DFT results

With LAK, we obtain for tetragonal Mg2ScSn in P4/mmm, no. 123 (2 GPa) a density of states N(E) averaged over approximately EF ± 0.2 eV of 0.329 states/eV per atom and a mean magnitude of the group velocity on the Fermi surface of 7.249 10⁵ m/s.